Calculated properties

## Sr/Sn co-substituted wurtzite GaN with cation-site fractions of 8.33% Sr and 8.33% Sn, stress-free, one quasi-random Ga40Sr4Sn4N48 cell
r²SCAN+rVV10 results
mean Z* of N normal to the c axis: -2.69 e
mean transverse (Born) effective charge Z*_T of N for displacement and polarization along c: -2.82 e